Rh2Ta (space group I4_1/amd, No. 141) by DFT-r2SCAN => unscreened free-electron (Drude) plasma energy 3.32 eV, smallest principal value of unscreened ħω_p 2.57 eV, lowest bulk plasmon energy 10.29 eV, opaque-surface solar absorptance α_sol 40 %, daylight transmittance of a 10 nm film 11 %, width of the photon-energy range with hyperbolic dispersion 0.00 eV
V2Cr3Ge (space group P63/mmc) by DFT-r2SCAN => unscreened free-electron (Drude) plasma energy 2.51 eV, lowest bulk plasmon energy 21.00 eV, opaque-surface solar absorptance α_sol 37 %, daylight transmittance of a 10 nm film 13 %, width of the photon-energy range with hyperbolic dispersion 0.00 eV, ⟨ε2^inter⟩ (800–2500 nm) 56
Ni4Y3B4N3 (space group I4/mmm, No. 139) by DFT-r2SCAN => unscreened free-electron (Drude) plasma energy 4.26 eV, smallest principal value of unscreened ħω_p 3.97 eV, lowest bulk plasmon energy 14.74 eV, opaque-surface solar absorptance α_sol 51 %, daylight transmittance of a 10 nm film 38 %, width of the photon-energy range with hyperbolic dispersion 0.00 eV
Pd6YGe (space group P4/mmm, No. 123) by DFT-r2SCAN => unscreened free-electron (Drude) plasma energy 3.76 eV, smallest principal value of unscreened ħω_p 3.54 eV, lowest bulk plasmon energy 9.72 eV, opaque-surface solar absorptance α_sol 43 %, daylight transmittance of a 10 nm film 17 %, width of the photon-energy range with hyperbolic dispersion 0.00 eV
AgPdCaSr (space group F-43m, No. 216) by DFT-r2SCAN => unscreened free-electron (Drude) plasma energy 5.16 eV, lowest bulk plasmon energy 9.37 eV, negative of the ratio of the real to the imaginary part of the permittivity at 633 nm 0.99, opaque-surface solar absorptance α_sol 38 %, daylight transmittance of a 10 nm film 46 %, ⟨ε2^inter⟩ (800–2500 nm) 13
In3RhMg2 (space group P6_3/mmc, No. 194) by DFT-r2SCAN => unscreened free-electron (Drude) plasma energy 5.34 eV, smallest principal value of unscreened ħω_p 5.21 eV, lowest bulk plasmon energy 12.48 eV, negative of the ratio of the real to the imaginary part of the permittivity at 633 nm 0.15, opaque-surface solar absorptance α_sol 34 %, daylight transmittance of a 10 nm film 17 %
GeAs (space group I4mm) by DFT-r2SCAN => unscreened free-electron (Drude) plasma energy 7.94 eV, smallest principal value of unscreened ħω_p 2.81 eV, lowest bulk plasmon energy 17.93 eV, threshold photon energy ħω_ib for interband absorption 0.98 eV, opaque-surface solar absorptance α_sol 36 %, daylight transmittance of a 10 nm film 15 %
LaY2In (space group Imm2) by DFT-r2SCAN => unscreened free-electron (Drude) plasma energy 2.92 eV, smallest principal value of unscreened ħω_p 2.25 eV, lowest bulk plasmon energy 11.81 eV, negative of the ratio of the real to the imaginary part of the permittivity at 633 nm 0.10, opaque-surface solar absorptance α_sol 41 %, daylight transmittance of a 10 nm film 25 %
TaInBiO6 (space group P4_2nm, No. 102) by DFT-r2SCAN => unscreened free-electron (Drude) plasma energy 2.29 eV, smallest principal value of unscreened ħω_p 0.75 eV, lowest bulk plasmon energy 1.20 eV, optical transparency window width ΔE above the plasmon 0.41 eV, opaque-surface solar absorptance α_sol 74 %, daylight transmittance of a 10 nm film 67 %
IrRu4Nb4 (space group I4/mmm, No. 139) by DFT-r2SCAN => unscreened free-electron (Drude) plasma energy 4.42 eV, smallest principal value of unscreened ħω_p 3.41 eV, lowest bulk plasmon energy 10.34 eV, opaque-surface solar absorptance α_sol 36 %, daylight transmittance of a 10 nm film 12 %, width of the photon-energy range with hyperbolic dispersion 0.00 eV
SnPt2SrSi (space group P4/nmm, No. 129) by DFT-r2SCAN => unscreened free-electron (Drude) plasma energy 4.83 eV, smallest principal value of unscreened ħω_p 3.32 eV, lowest bulk plasmon energy 13.56 eV, negative of the ratio of the real to the imaginary part of the permittivity at 633 nm 0.56, opaque-surface solar absorptance α_sol 36 %, daylight transmittance of a 10 nm film 31 %
Al4ZnPt3Ca2 (space group P-4m2, No. 115) by DFT-r2SCAN => unscreened free-electron (Drude) plasma energy 5.06 eV, smallest principal value of unscreened ħω_p 3.46 eV, lowest bulk plasmon energy 14.11 eV, negative of the ratio of the real to the imaginary part of the permittivity at 633 nm 1.0, opaque-surface solar absorptance α_sol 28 %, daylight transmittance of a 10 nm film 32 %